DFT results

DFT-PBEsol run on BaTiMnBi2O in Pmmm, No. 47 (remark: doubtful: it relaxed to a cell whose proportions differ from the given one's by over 8%) finished: energy of formation = -1.0 eV per atom
r2SCAN+D3(BJ) run on r-BS finished: energy of formation = -0.5 eV per atom
DFT-PBEsol run on Mg2LaSc3Zr2O2 in Fmmm finished: energy of formation = -1.2 eV per atom
PBEsol+D3(BJ) run on SnP3 in R-3m, No. 166 (remark: doubtful: it includes the strain energy of another functional's geometry) finished: energy of formation = -0.1 eV per atom
SOGGA run on NbSe2H in R3m, No. 160 (remark: doubtful: it includes the strain energy of another functional's geometry) finished: energy of formation = -0.8 eV per atom
SCAN run on Fr2Rb6Te3Se in Fmm2, No. 42 (remark: doubtful: it includes the strain energy of another functional's geometry) finished: energy of formation = -1.2 eV per atom
optB86b-vdW run on CdSn2Se2Te in P3m1 (remark: doubtful: it includes the strain energy of another functional's geometry) finished: energy of formation = -0.4 eV per atom
DFT-HSE06 run on AgGaGeSe4 in I-4 finished: energy of formation = -0.5 eV per atom
DFT-PBEsol run on ZnSnTe2 in R-3m, No. 166 finished: energy of formation = -0.2 eV per atom
DFT-HSE06 run on Zr2Ta3Al in Cmmm, No. 65 finished: energy of formation = 0.0 eV per atom
DFT-PBEsol run on TiMo2Al in F-43m, No. 216 finished: energy of formation = -0.2 eV per atom
DFT (LDA) run on MgCu2SnSeTe3 in Cm, No. 8 (remark: doubtful: it includes the strain energy of another functional's geometry) finished: energy of formation = -0.3 eV per atom
DFT (LDA) run on CaRh2Ge2 in I4/mmm, No. 139 finished: energy of formation = -0.8 eV per atom
DFT-HSE06 run on Hf2CSb in R-3m, No. 166 (remark: doubtful: it includes the strain energy of another functional's geometry) finished: energy of formation = -0.8 eV per atom
optPBE-vdW run on Ti8ZnCd in Cmmm, No. 65 finished: energy of formation = 0.0 eV per atom
DFT-HSE06 run on SrAu2 in Fd-3m, No. 227 (remark: doubtful: it includes the strain energy of another functional's geometry) finished: energy of formation = -0.5 eV per atom
DFT-PBEsol run on Ti4MgC2P in P-6m2, No. 187 finished: energy of formation = -0.8 eV per atom
r2SCAN+D4 run on α-MgSO4 (remark: doubtful: it includes the strain energy of another functional's geometry) finished: energy of formation = -2.2 eV per atom [experimental value: formation enthalpy -2.2195 eV/atom (298 K)]
r2SCAN+rVV10 run on AuAlS2 in C2/c (remark: doubtful: it includes the strain energy of another functional's geometry) finished: energy of formation = -0.9 eV per atom
rev-vdW-DF2 run on AlBNAs in Amm2, No. 38 finished: energy of formation = -0.5 eV per atom
DFT (LDA) run on Rb2BiIO6 in Fm-3m, No. 225 finished: energy of formation = -1.3 eV per atom
DFT (LDA) run on BaAlP2O8 in P-3m1, No. 164 finished: energy of formation = -2.9 eV per atom
DFT-r2SCAN run on ZrHf3Al2C2 in P3m1, No. 156 finished: energy of formation = -0.8 eV per atom
DFT-r2SCAN run on SrAg2Te2 in I4/mmm finished: energy of formation = -0.8 eV per atom
r2SCAN+D3(BJ) run on K3Na3H4F2 in Cm, No. 8 (remark: doubtful: it includes the strain energy of another functional's geometry) finished: energy of formation = -1.2 eV per atom
DFT-PBEsol run on Ge3Si2 in Imm2, No. 44 finished: energy of formation = 0.0 eV per atom
DFT (LDA) run on Cs2ZnGeCl6 in Fm-3m, No. 225 finished: energy of formation = -1.6 eV per atom
SCAN run on ZrTiRh in P4/nmm (remark: doubtful: it includes the strain energy of another functional's geometry) finished: energy of formation = -0.7 eV per atom
PET-OMat-S (machine-learned potential) run on PbGe4S2Se3 in R3m, No. 160 finished: energy of formation = -0.3 eV per atom
LAK run on MgZnGe2As4 in I-4 finished: energy of formation = -0.3 eV per atom
DFT-r2SCAN run on SrCaLi2Sn2 in P-3m1 finished: energy of formation = -0.6 eV per atom
rVV10 run on TaVCSi in P-3m1, No. 164 finished: energy of formation = -0.4 eV per atom